[HSE06] SmInS3 (Pnma) (remark: 4f levels left out): theoretical minimum direct energy gap = 1.92 eV, theoretical Eg^SOC = 1.67 eV
[HSE06] SrB2S4 (P21/c): magnetic moment per atom = 0.0 Bohr magnetons per atom